{"compound": "Ga3P3H2", "space_group": "No. 160", "system": "free-standing 2D crystal, 2-layer slab", "method": "r2SCAN+D3(BJ)", "remark": "doubtful", "electron affinity χ [eV]": 1.93}